Q: What does r2SCAN+rVV10 give for trigonal GeSi<sub>2</sub>N<sub>4</sub> in P-3m1?
A: The density is 4.41 g/cm³, the energy above the convex hull of competing phases is 106 meV atom⁻¹ and the atomization energy per atom is 5.56 eV/atom.

Task: estimate the r2SCAN+rVV10 result for triclinic AlHg<sub>3</sub>CuO<sub>5</sub> in P1.
Answer: density 9.34 g/cm³, energy above the convex hull of competing phases 34 meV atom⁻¹ and atomization energy per atom 3.63 eV/atom

Q: What does DFT-r2SCAN give for trigonal YGe<sub>3</sub>N<sub>3</sub> in P-31m?
A: The density is 5.12 g/cm³, the energy above the convex hull of competing phases is 350 meV atom⁻¹ and the atomization energy per atom is 4.60 eV/atom.

Task: estimate the r2SCAN+rVV10 result for tetragonal ZnSe (zinc selenide) in P4/nmm (NSP calculation).
Answer: density 5.38 g/cm³ and atomization energy per atom 2.83 eV/atom
When ZnSe (F-43m) is measured, the density is 5.27 g/cm³ (Irtran 4) and the cohesive energy is 125 kcal/mol.

Task: estimate the r2SCAN+rVV10 result for hexagonal V<sub>3</sub>Sc<sub>2</sub>Sb<sub>4</sub> in P6<sub>3</sub>/mmc.
Answer: density 6.23 g/cm³, energy above the convex hull of competing phases 102 meV atom⁻¹, atomization energy per atom 4.38 eV/atom and electronic density of states at the Fermi level N(E<sub>F</sub>) 0.46 per eV per atom

Task: estimate the DFT-r2SCAN result for tetragonal In<sub>5</sub>MnV<sub>2</sub> in P4/mbm.
Answer: density 7.57 g/cm³, atomization energy per atom 3.07 eV/atom and electronic density of states at the Fermi level N(E<sub>F</sub>) 0.495 per eV per atom

Q: What does r2SCAN+rVV10 give for tetragonal ordered Mg<sub>0.5</sub>Zn<sub>0.5</sub>Sb in P4/nmm?
A: The density is 4.29 g/cm³, the energy above the convex hull of competing phases is 187 meV atom⁻¹, the atomization energy per atom is 2.32 eV/atom and the electronic density of states at the Fermi level N(E<sub>F</sub>) is 0.14 per eV per atom.

Task: estimate the r2SCAN+rVV10 result for monoclinic IrRuO<sub>5</sub> in P2<sub>1</sub>.
Answer: density 7.96 g/cm³, energy above the convex hull of competing phases 81 meV atom⁻¹, atomization energy per atom 4.97 eV/atom and electronic density of states at the Fermi level N(E<sub>F</sub>) 0.37 per eV per atom

Q: What does r2SCAN+rVV10 give for monoclinic PtAg<sub>4</sub>Se<sub>3</sub> in C2/c?
A: The density is 8.91 g/cm³, the energy above the convex hull of competing phases is 74 meV atom⁻¹, the atomization energy per atom is 3.50 eV/atom and the electronic density of states at the Fermi level N(E<sub>F</sub>) is 0.02 per eV per atom.

Task: estimate the DFT-r2SCAN result for γ-CuTi.
Answer: density 6.56 g/cm³, atomization energy per atom 4.43 eV/atom and electronic density of states at the Fermi level N(E<sub>F</sub>) 0.584 per eV per atom
In experiments on CuTi (amorphous), the density is 6.25 g/cm³.

Q: What does r2SCAN+rVV10 give for trigonal Au<sub>2</sub>NiAs<sub>2</sub> in P-3m1?
A: The density is 12.16 g/cm³, the energy above the convex hull of competing phases is 273 meV atom⁻¹, the atomization energy per atom is 3.64 eV/atom and the electronic density of states at the Fermi level N(E<sub>F</sub>) is 0.42 per eV per atom.

Task: estimate the DFT-r2SCAN result for hexagonal Fe<sub>3</sub>Zn<sub>2</sub>N<sub>3</sub> in P6<sub>3</sub>/mmc.
Answer: density 5.74 g/cm³, atomization energy per atom 3.85 eV/atom and electronic density of states at the Fermi level N(E<sub>F</sub>) 0.396 per eV per atom